Computed values

NiCo₃ [P-6m2] (at 4 GPa) was studied in DFT-PBEsol, where its lattice constant a equals 2.439 Å, its lattice constant c equals 7.905 Å, its density equals 9.606 g/cm³, its mean distance to the nearest neighbour equals 2.421 Å, its shortest distance from Co to its first shell of neighbours equals 2.416 Å and its longest distance from Co to its first shell of neighbours equals 2.439 Å.